Calculated properties

Q: What does CCSD(T)//ωB97X-D3(BJ) give for the SiI2⁻ + Br dissociation channel of electron attachment to an isolated SiBrI2 molecule (remark: not checked against measurements)?
A: The thermochemical threshold at 0 K is 0.41 eV.